{"formula": "m-ZrO2(-111) hydroxylated with 4.5 bridging OH nm⁻²", "case": "reaction O-[C3H9Si]* + Ru(EtCp)2 → O-Ru(EtCp)* + [C3H9Si]EtCp (Ru(EtCp)2 = bis(ethylcyclopentadienyl)ruthenium) at a full inhibitor layer of (dimethylamino)trimethylsilane (bound by SiMe3(NMe2) + H* → SiC3H9* + C2H7N; 3.0 per nm²), less one molecule per cell,, 10 Pa gas pressure, 1.33 nm² cell", "xc": "transition-state theory on HSE06-D3(BJ)//r2SCAN+rVV10", "remark": "not checked against measurements; from a constrained structure, not a true saddle; the final products' energy is unknown; with estimated vibrations", "log10 of the net rate per site in s⁻¹ at 150 °C, for this reaction in the absence of competing ones": -53.6, "log10 of the net rate per site in s⁻¹ at 250 °C, for this reaction in the absence of competing ones": -43.7, "log10 of the net rate per site in s⁻¹ at 350 °C, for this reaction in the absence of competing ones": -37.0}
{"formula": "elementary step CH3NH2* → CH2NH2* + H* on the Si-terminated (210) surface of HfSi (cell with b < c < a)", "xc": "RPBE//rev-vdW-DF2", "remark": "not checked against measurements", "ΔE_rxn (species adsorbed separately) [eV]": 1.06}
{"formula": "single Fe atom on suspended 1H-MoS2 monolayer with a 21.8° 5-7 tilt grain boundary having S-S bonds", "xc": "r2SCAN+rVV10", "remark": "not checked against measurements; leaving the opening costs more", "penetration barrier through the sheet from the most stable site [eV]": 1.02}
{"formula": "silicon-I", "case": "defect pair of a substitutional Ga impurity and a substitutional Zn impurity, charge 0, spin 1/2, about Cs symmetry, nucleus: Si with 4 Si at 2.35 to 2.36 Å, 3.8 Å from the atom with the most spin, mean of 2 alike", "xc": "DFT-HSE06", "remark": "probably depends on the cell's size; the isotropic part lacks core polarization", "smallest-magnitude principal value of the ²⁹Si hyperfine tensor [MHz]": -2.26, "median-magnitude eigenvalue of A(²⁹Si) [MHz]": -2.67, "silicon-29 hyperfine interaction along the principal axis of strongest coupling [MHz]": -14.4}
{"formula": "amorphous multicomponent oxide with In, Ga and Zn cations in a mole ratio of 1:3:6", "case": "O atom (neighbours Ga at 1.80 Å (which has 4 O), Zn at 1.91 Å (4 O), Zn at 2.00 Å (4 O); 2.57 Å from the defect) at interstitial H (charge 0; as H on metal; nearest metals Zn at 1.7 Å, Zn at 1.7 Å, Ga at 2.5 Å, Zn at 2.9 Å and In at 3.4 Å)", "xc": "DFT-r2SCAN", "remark": "a learned potential made the glass; the structure isn't a minimum in HSE06; this form is never the stable one in HSE06", "l = 0 component of the spin population in the atom's PAW augmentation sphere [electrons]": 0.002, "p-projected spin density integrated over the atomic PAW sphere [electrons]": 0.077}
{"formula": "individual W atom on a free-standing 1H-WSe2 monolayer in which O occupies one Se site of the upper Se plane", "xc": "RPBE on r2SCAN+rVV10 geometries", "remark": "not checked against measurements; the top is a crossing of two electronic states; a trap on the path costs more to leave; from below, a trap on the path costs more to leave; assumes that the spin changes freely", "penetration barrier from above, relative to the landing site [eV]": 1.23, "bottom-to-top penetration barrier (E_b) from the as-landed adsorbed state [eV]": 0.10}
{"formula": "aqueous Al(OH)2(H2O)-OAl(OH)2(H2O) + H2O2 reaction (Al–O cleaved, etchant O–O bond preserved, Al2O3 cluster model)", "case": "pathway with the entering group first bound to the metal, at 1 M etchant with 3 more explicit waters", "xc": "DLPNO-CCSD(T)/CBS//B3LYP-D4 plus ωB97M-V/SMD solvation", "remark": "this method missed its lab check; the metal has fewer neighbors than in many solids, so may react far more easily than its film; the metal may hold too few waters; ωB97M-V's barriers on metals are below measured ones; forms with a further bridge, which can be much lower, were left out", "Gibbs free energy barrier at 25 °C (largest rise from the reactants or any preceding minimum) [kJ mol⁻¹]": 62.5, "log10 of the Eyring rate constant per bond (s⁻¹) at 25 °C and 1 M etchant": 1.8}
{"formula": "monoclinic hafnium oxide", "sg": "P21/c", "case": "interstitial Na diffusion, path: the lowest for long-range travel within one plane, charge +1", "xc": "DFT-r2SCAN", "remark": "not checked against measurements", "diffusion barrier [eV]": 2.69}
{"formula": "a-In-Ga-O (cation ratio In:Ga = 1:1)", "case": "O atom (bonded to 3 In and 1 Ga; 2.51 Å from the defect) at an O vacancy (charge 0; the missing O was bonded to 3 In; nearest metals In at 1.7 Å, In at 1.9 Å, In at 2.6 Å, Ga at 3.4 Å and Ga at 3.5 Å)", "xc": "DFT-r2SCAN", "remark": "not checked against measurements; a learned potential made the glass; with the core hole its sign may differ", "O 1s binding energy shift without final-state effects, relative to the O average in the defect-free film [eV]": 0.29, "initial-state O 1s core-level shift (CLS) from the same atom's binding energy in the pristine structure [eV]": 0.35}
{"formula": "gas-phase dissociation Ga(allyl)2 → Ga(allyl) + allyl", "xc": "ωB97M-V//ωB97X-D3(BJ)", "remark": "not checked against measurements", "bond dissociation energy (BDE) at 0 K [eV]": 0.55}
{"formula": "W", "sg": "Im-3m", "case": "free-standing 1.12 nm thick (110) film, 5 atomic layers, 300 K, current along [001]", "xc": "PBEsol on rescaled r2SCAN geometries", "remark": "not checked against measurements", "ballistic conductance divided by width (G_b/W) [G₀/nm]": 18.5, "specific ballistic conductance G_b/A [×10¹⁵ S/m²]": 1.28, "bulk-normalized ballistic conductance per area": 1.30, "bulk-normalized conductivity (CRTA, same τ as bulk)": 1.05}
{"formula": "niobium", "sg": "Im-3m", "case": "F substituting for Nb in an off-center position", "xc": "DFT-PBEsol", "remark": "not checked against measurements", "ΔE_f relative to the most stable F site [eV]": 1.09}
{"formula": "the 180° domain wall on (100) in tetragonal PbTiO3", "case": "at +2% biaxial strain across the polar axis", "xc": "HSE06 on r2SCAN+rVV10 geometries", "remark": "not checked against measurements; the domains themselves are metastable; the cell's two walls may interact; a lower form on the path isn't counted", "DW energy [mJ/m²]": 125.4}
{"formula": "the gas-phase ion-pair formation e⁻ + pyrimidine → C4H3N2⁺ (SMILES [c]1cncnc1) + H⁻ + e⁻", "xc": "PBE0-D3(BJ)//ωB97X-D3(BJ)", "remark": "not checked against measurements", "0 K thermochemical threshold energy [eV]": 13.11}
{"formula": "2H-molybdenum disulfide", "sg": "P63/mmc", "case": "substitutional Pb impurity at the Mo site", "xc": "r2SCAN+rVV10 with HSE06 band edges", "remark": "spin-orbit coupling matters here, and is left out", "E(0/-) - E_VBM [eV]": 0.46, "E_CBM - E(0/-) [eV]": 1.02, "E(-/2-) - E_VBM [eV]": 0.96, "E_CBM - E(-/2-) [eV]": 0.52}
{"formula": "CH2C(CH2)N_ads → CH2C(CH)N_ads + H_ads on silicon-terminated TaSi2(10-12)", "xc": "harmonic transition-state theory on rev-vdW-DF2", "remark": "this method missed its lab check on barriers; the surface itself rearranges", "lg(k_fwd/s⁻¹) at 200 °C": 5.1, "lg(k_fwd/s⁻¹) at 300 °C": 6.5, "lg(k_fwd/s⁻¹) at 400 °C": 7.5, "log10 k_b (s⁻¹ per site, unit coverages) at 300 °C": 6.3}
{"formula": "β-Si3N4(0001) with 6.0 NH2 and 6.0 NH per nm²", "case": "Cl atom (in Cl2H2NSi; bonded to Si; one of 2 alike) of the adsorbed product of the step N-SiCl3* + NH3 → N-SiCl2(NH2)* + HCl (earlier: SiCl4 binds at N-H and loses Cl as HCl), coverage 0.67 per nm²", "xc": "PBEsol ΔSCF on r2SCAN+rVV10 geometries", "remark": "not checked against measurements; the product may have lower forms", "E_B(Cl 2p3/2) − E_B(Cl 2p3/2, Cl bonded to Si in SiCl4 gas) [eV]": -2.88}
{"formula": "3C-silicon carbide", "sg": "F-43m", "case": "substitutional Sn impurity at the C site, neutral defects at 1e20 cm⁻³", "xc": "r2SCAN + T-matrix and Boltzmann transport", "remark": "this method missed its lab check", "mean phonon-defect scattering rate τ⁻¹ at 2 THz from the mass perturbation V_M alone [ns⁻¹]": 1.2, "mean phonon-defect scattering rate τ⁻¹ at 3 THz from the mass perturbation V_M alone [ns⁻¹]": 10, "mean phonon-defect scattering rate τ⁻¹ at 4 THz from the mass perturbation V_M alone [ns⁻¹]": 79, "mean phonon-defect scattering rate τ⁻¹ at 6 THz from the mass perturbation V_M alone [ns⁻¹]": 300, "mean phonon-defect scattering rate τ⁻¹ at 8 THz from the mass perturbation V_M alone [ns⁻¹]": 83, "mean phonon-defect scattering rate τ⁻¹ at 12 THz from the mass perturbation V_M alone [ns⁻¹]": 73}
{"formula": "amorphous InGaZnO4 (a-InGaZnO4)", "case": "O atom (bonded to 1 In, 1 Ga and 2 Zn; 2.84 Å from the defect) at an O vacancy holding one H (charge +1; as H on metal; the missing O was bonded to 1 In and 3 Zn; nearest metals Zn at 1.9 Å, Zn at 2.0 Å, In at 2.0 Å, Zn at 2.8 Å and Zn at 3.3 Å)", "xc": "DFT-r2SCAN", "remark": "such values missed their lab check; a learned potential made the glass; includes a lasting rearrangement of the glass", "¹⁷O quadrupole coupling constant (C_Q) [MHz]": 2.36, "electric-field-gradient (EFG) asymmetry η": 0.76}
{"formula": "isolated neutral Zr–Nb atom pair", "case": "lowest-lying state found, unrestricted orbitals", "xc": "scalar-relativistic r2SCAN", "remark": "spin-contaminated, so the true ground state's may differ", "number of spin-up minus spin-down electrons with the atoms 0.35 Å apart": 1, "number of spin-up minus spin-down electrons with the atoms 1.8 Å apart": 1}
{"formula": "cyclo-C(CH2)CHCHCHCH adsorption structure on Ru(0001)", "xc": "rev-vdW-DF2", "remark": "this method missed its lab check", "binding energy to the surface (negative if bound) [eV]": -3.81, "energy of formation from CH4(g) and H2(g) [eV]": 4.03}
{"formula": "PO* + * → O* + P* on Al/Rh-terminated RhAl(110), with * a surface site", "xc": "rev-vdW-DF2", "remark": "not checked against measurements", "ΔE_rxn (species adsorbed separately) [eV]": 0.02}
{"formula": "a shorted capacitor of wurtzite Al0.67Sc0.33N (0001) between Hf-ended HfN(111) electrodes", "case": "8 cation planes thick, ordered alloy with zigzag chains of the rarer cation, rock-salt HfN strained to fit the film, abrupt single-domain model", "xc": "r2SCAN+rVV10", "remark": "this method missed its lab check; a band edge is near the Fermi level in r2SCAN+rVV10, so carriers may spill into the film; includes any change in the interface's bonding", "electron barrier with polarization pointing away from the electrode minus that with it pointing toward the electrode [eV]": 0.46, "ferroelectric modulation of the electron barrier height after scaling to a thick film (polarisation away from minus towards the electrode) [eV]": 0.48, "screening length λ_eff [Å]": 0.020}
{"formula": "α-cristobalite SiO2(101) with 4.9 single silanols per nm²", "case": "surface O atom (bonded to Si, and to La of the adsorbate; accepting an H bond from O; 0.3 Å below the adsorbate-free surface's top heavy atom; one of 2 alike) beside the adsorbed product of the step La-O-H* + Hf(NMe2)4 → La-O-Hf(NMe2)3* + HNMe2 (earlier: LaCp3 binds at O-H and loses Cp as CpH, then H2O replaces the grafted group's Cp with OH, releasing CpH (twice)), coverage 0.61 per nm²", "xc": "HSE06 ΔSCF on r2SCAN+rVV10 geometries", "remark": "its lab check passed, but had no case like this; the product may have lower forms", "O 1s core-level binding energy (CLBE, from the surface's pre-adsorption vacuum level, aligned to one measured peak) [eV]": 535.86, "ΔE_B(O 1s) relative to the substrate line [eV]": -2.09}